| Formula | Space group | Theory | Result |
|---|---|---|---|
| Sn3Ca7O2 | No. 65 | r2SCAN | resistivity–mean free path product along the worst axis 118 ×10⁻¹⁶ Ω m² |
| ZnAg7Ca2 | No. 115 | r2SCAN | average volume of calcium atoms by Bader partitioning 15.0 Å^3; average volume of silver atoms by Bader partitioning 23.6 Å^3; average volume of zinc atoms by Bader partitioning 17.4 Å^3 |
| K2SrCu3F12 | R-3m | r2SCAN | N_4d(E_F) of Sr in states/(eV·Sr atom) 0.001; N_3d(E_F) of Cu in states/(eV·Cu atom) 0.84; N_2p(E_F) of F in states/(eV·F atom) 0.11 |
| Cs2LaBiS4 | P2/m | r2SCAN+rVV10 shifted to the HSE06 gap | n(589 nm) nearly ⊥ ab 2.47; RI at 589 nm (vibration direction 4° from a) 2.65; n (E ∥ b, λ = 589 nm) 2.70 |
| Ga3AgPd4Ba2 | No. 115 | r2SCAN | minimum Pd–Ga interatomic distance 2.55 Å; minimum Pd–Ag interatomic distance 2.71 Å; minimum Ba–Pd interatomic distance 3.41 Å |
| Ra2CmF8 | C2/m | r2SCAN | theoretical electronic band gap E_g with SOC included 0.45 eV |
| CrCuCaTe3 | No. 11 | r2SCAN+rVV10 | modulus of rigidity 23.1 GPa; Young's modulus (Y) 59.6 GPa; Poisson ratio 0.29; ρ_calc 5.96 g/cm³; bulk modulus 45.6 GPa; universal anisotropy 1.4 |
| apatite-type NaSr3YP3O12F | No. 147 | r2SCAN + spin-orbit coupling | spin splitting of the valence band 0.00 meV; coefficient α of the SOC-induced valence-band spin splitting 0.00 eV Å; conduction-band spin splitting 0.00 meV; spin-splitting coefficient α for conduction electrons 0.00 eV Å |
| Ag3HfSc4 | No. 123 | r2SCAN | resistivity–mean free path product along the worst axis 27.9 ×10⁻¹⁶ Ω m² |
| Bi2InPd7Sb2 | No. 12 | r2SCAN | average volume of palladium atoms by Bader partitioning 18.6 Å^3; average volume of indium atoms by Bader partitioning 15.0 Å^3; average volume of bismuth atoms by Bader partitioning 26.3 Å^3; average volume of antimony atoms by Bader partitioning 24.6 Å^3 |
| Sn5Sr4Si2 | No. 10 | r2SCAN | DOS at E_F 0.43 per eV per atom |
| Cs2Li2CeSe4 | C2/m | r2SCAN + spin-orbit coupling | spin splitting of the valence band 0.00 meV; coefficient α of the SOC-induced valence-band spin splitting 0.00 eV Å; conduction-band spin splitting 0.00 meV; spin-splitting coefficient α for conduction electrons 0.00 eV Å |
| C28H36N2 | No. 2 | r2SCAN | r2SCAN gap without SOC 4.46 eV |
| ThOS | No. 129 | r2SCAN | elastic stiffness C11 245 GPa; elastic stiffness C12 96.4 GPa; elastic stiffness C13 105 GPa; elastic stiffness C33 193 GPa; elastic stiffness C44 68.5 GPa; elastic stiffness C66 84.5 GPa |
| Cu10MgSc | No. 47 | r2SCAN | zz component of the Sc electric-field-gradient tensor in its principal axis system 3.42 ×10²¹ V/m²; EFG asymmetry (Sc) 0.08; Sc quadrupolar coupling constant C_Q (absolute value) 18.2 MHz; highest nuclear quadrupole resonance frequency of scandium 3.90 MHz; zz component of the Mg electric-field-gradient tensor in its principal axis system 1.66 ×10²¹ V/m²; EFG asymmetry (Mg) 0.13 |
| Ni4SrO8 | No. 166 | r2SCAN+U | m_e* (DOS) 6.8 m_e; effective conduction band density of states (300 K) 4.5e+20 cm⁻³; separation between the lowest conduction band and the next one of the same spin 0.00 eV; m_h* 3.6 m_e; hole DOS mass m_dh 6.1 m_e; N_v at 300 K 3.8e+20 cm⁻³ |
| K2AgCuF6 | Fm-3m | r2SCAN+U | largest magnetic moment from the spin density integrated over an atomic sphere 1.01 μ_B |
| RhNi6Mo2 | No. 12 | r2SCAN | average volume of molybdenum atoms by Bader partitioning 12.8 Å^3; average volume of nickel atoms by Bader partitioning 11.0 Å^3; average volume of rhodium atoms by Bader partitioning 14.7 Å^3 |
| Zn4AgCu | No. 123 | r2SCAN | optical dielectric constant (real part, 633 nm) -8.3; ε_2 at 633 nm 21 |
| NiPdAlF6 | C2/c | r2SCAN+U | ⟨μ_spin(Ni)⟩ including induced moments 2 μ_B; ⟨μ_spin(Pd)⟩ including induced moments 1 μ_B |
| perovskite AlTi3C | - | r2SCAN | unscreened Drude plasma frequency ħω_p 3.13 eV; energy of the lowest-lying plasmon 17.05 eV; total solar absorptance of an opaque surface 50 %; luminous transmittance T_lum for a 10 nm thin film 15 %; mean imaginary part of the interband dielectric function from 800 to 2500 nm 19 |
| CsBrF6 | No. 148 | r2SCAN | theoretical minimum direct energy gap 4.33 eV |
| Ir2RhSi2 | No. 164 | r2SCAN | interband ε_2 at 0.5 eV 25; interband ε_2 at 0.75 eV 21; interband ε_2 at 1 eV 16; interband ε_2 at 1.25 eV 14; interband ε_2 at 1.5 eV 14; interband ε_2 at 2 eV 17 |
| Ga4IrSr | No. 63 | r2SCAN | cell volume per atom 19.5 Å³ per atom |
| Sn3PdV12 | No. 47 | r2SCAN | zz component of the Pd electric-field-gradient tensor in its principal axis system -0.37 ×10²¹ V/m²; EFG asymmetry (Pd) 0.38; Pd quadrupolar coupling constant C_Q (absolute value) 5.91 MHz; highest nuclear quadrupole resonance frequency of palladium 1.73 MHz |
| AuBaSe3 | No. 11 | r2SCAN+rVV10 | occupation n_5p per Ba atom 6.0; barium 5p band centre (filled states only, Fermi level at zero) -13.26 eV; occupation n_5d per Au atom 9.5; gold 5d band centre (filled states only, Fermi level at zero) -4.42 eV; occupation n_4p per Se atom 4.7; selenium 4p band centre (filled states only, Fermi level at zero) -3.03 eV |
| Ba2ZnOsO6 | Fm-3m | r2SCAN | optical absorption per unit volume of a small spherical particle in water between 400 and 700 nm 5.4 μm²/μm³; optical absorption per unit volume of a small spherical particle in water between 700 and 1350 nm 0.33 μm²/μm³ |
| K2TlInI4 | P2/m | r2SCAN+rVV10 | average Bader charge of K 0.82 e; average Bader charge of Tl 0.60 e; average Bader charge of In 0.64 e; average Bader charge of I -0.72 e |
| Cu2Mg2Sr3As4 | No. 164 | r2SCAN | bulk modulus B 58 GPa |
| Ir6MoTi | No. 187 | r2SCAN | DOS(E_F) (with SOC) 0.43 per eV per atom |
| Pb2In3RhLa3 | No. 189 | r2SCAN | zz component of the La electric-field-gradient tensor in its principal axis system -2.29 ×10²¹ V/m²; EFG asymmetry (La) 0.73; La quadrupolar coupling constant C_Q (absolute value) 11.4 MHz; highest nuclear quadrupole resonance frequency of lanthanum 2.30 MHz; zz component of the Rh electric-field-gradient tensor in its principal axis system 1.63 ×10²¹ V/m²; EFG asymmetry (Rh) 0.00 |
| Rh6Mo5V | No. 71 | r2SCAN | interband ε_2 at 3 eV 28; interband ε_2 at 5 eV 10 |